First-principles data

* the aqueous oxidation of the Ge-Si bond of GeH(OH)2-SiH3 (a cluster model of SiGe) by H2O2, 3 further explicit waters, etchant at 1 mol/L, an alternative to the lowest path found, multistep oxidation: r2SCAN-D4/SMD//B3LYP-D4 (remark: this method missed its lab check; rough, as a constrained structure stands in for a saddle; ωB97M-V's barriers for Ge and SiGe are far above those from measured etch rates) Gibbs free energy of activation ΔG‡ at 25 °C for the greatest climb from the reactants or any previously reached minimum 77.1 kJ/mol
* initially bare GaAs(110), after adsorbing 11.8 Cl per nm², 1.35 nm² cell: rev-vdW-DF2//r2SCAN+rVV10 (remark: a rebuilt layer, which a real surface needn't reach; r2SCAN+rVV10 missed its lab check on level shifts) shift of the vacuum level from the unmodified surface, relative to the potential deep in the slab 1.28 eV
* ordered Hf<sub>0.5</sub>Zr<sub>0.5</sub>O<sub>2</sub> (Pc, No. 7), nearest-neighbor Va<sub>Hf</sub>–Va<sub>O</sub> pair, polar orthorhombic phase, Hf and Zr in alternate (001) planes, charge -3, spin 1/2, on the O site with 2 Hf and 1 Zr at a mean 2.11 Å, about C1 symmetry, nucleus: O with 2 Hf at 2.10 to 2.32 Å and 2 Zr at 2.14 to 2.25 Å, 2.25 Å from the atom with the most spin: HSE smallest-magnitude principal value of the ¹⁷O hyperfine tensor -11.5 MHz, ¹⁷O HFC principal value A<sub>ii</sub> (second largest in magnitude) -11.8 MHz, ¹⁷O A-tensor eigenvalue of largest magnitude -25.8 MHz, core spin-polarisation contribution to A<sub>iso</sub>(¹⁷O) 2.75 MHz
* polar orthorhombic (Pca21) HfO2 with Mg on 6.25% of the cation sites and Ta on 12.5% of the cation sites, stress-free, one quasi-random Hf26Ta4Mg2O64 cell, single domain, axis 1 the long one and 3 along the polarization as counted from fluorite: GGA-PBEsol (remark: not checked against measurements) d33 piezoelectric coefficient -2.0 pm/V, d31 piezoelectric coefficient -4.2 pm/V, d32 piezoelectric coefficient -1.8 pm/V, d15 piezoelectric coefficient -3.1 pm/V, d24 piezoelectric coefficient 7.7 pm/V, effective piezoelectric coefficient d33,f of a clamped film along c -3.71 pm/V